Simulation summary

## reaction Ru(acac)3* → Ru(acac)2* + acac* on Ru(10-15) predosed with 5.9 CO per nm², 1.69 nm² cell, acac: acetylacetonate
harmonic transition-state theory on rev-vdW-DF2 results
remark: this method missed its lab check on clean surfaces' barriers; any barrier to entering the layer is left out; may be too fast, as any rise to the separated fragments isn't counted
common logarithm of the reaction probability per surface collision from the gas phase at 300 °C, layer blocking not included: 0.0